Calculations on Ta on Sn's site next to a vacancy of Sn in rutile SnO2 [P42/mnm] (charge -2, spin 1/2, about C1 symmetry, nucleus: Sn with 6 O at 2.02 to 2.08 Å, 2.07 Å from the atom with the most spin) with hybrid DFT (HSE06) (remark: the isotropic part lacks core polarization) yield an A(¹¹⁹Sn) principal value (smallest in magnitude) of 231 MHz, an intermediate-magnitude principal component of the tin-119 hyperfine interaction of 239 MHz and a largest-magnitude principal value of the ¹¹⁹Sn hyperfine tensor of 251 MHz.